Computed values

The solute Ag on the (111) surface of Ir in Fm-3m (unreconstructed, with the B step (close-packed, with a triangular microfacet), on the vicinal (332) surface with terraces 12.5 Å wide, one Ag per 8.1 Å of step, with Ag in place of a top-layer Ir atom in the terrace's middle) was studied in DFT-PBEsol, where its height above the unrelaxed terrace equals 0.34 Å and its shortest Ag-Ir distance equals 2.77 Å.